Computed values

La2MgRh4P3 (P-4m2) | r2SCAN | λ at the reflectance dip: 630 nm | minimum reflectance of the dip: 44 %
CaMg6Ga6 (Immm) | r2SCAN | λ at the reflectance dip: 480 nm | minimum reflectance of the dip: 73 %
La2Rh3AgSn4 (P-4m2) | r2SCAN | λ at the reflectance dip: 400 nm | minimum reflectance of the dip: 34 %
ZrNiIrIn (F-43m) | r2SCAN | λ at the reflectance dip: 600 nm | minimum reflectance of the dip: 39 %
Ti2BiS (R3m) | r2SCAN | λ at the reflectance dip: 410 nm | minimum reflectance of the dip: 47 %
YPtCu4 (F-43m) | r2SCAN | λ at the reflectance dip: 540 nm | minimum reflectance of the dip: 41 %
CaAg3Zn2 (P63/mmc) | r2SCAN | λ at the reflectance dip: 410 nm | minimum reflectance of the dip: 38 %
Mg2ScS3 (P-3m1) | r2SCAN | λ at the reflectance dip: 620 nm | minimum reflectance of the dip: 9 %